When Bi8SeSn in No. 160 is calculated with r2SCAN+rVV10, the V/N is 34 A^3/atom.
We ran r2SCAN on PbBiTe4 in P-3m1 and found that its D_calc is 7.25 g/cc, its energy relative to competing phases is 32 meV atom⁻¹ and its crystal binding energy relative to isolated atoms is 2.61 eV/atom.